[DD-PBE0 on HSE06 geometries] monoclinic ZrO2 [P21/c], Ga on Zr's site next to Ta on Zr's site, charge -1, spin 1/2, about C1 symmetry, nucleus: Zr with 7 O at 2.04 to 2.28 Å, 3.42 Å from the atom with the most spin (remark: not checked against measurements): quadrupole interaction constant eQV_zz/h for zirconium-91 = -21.9 MHz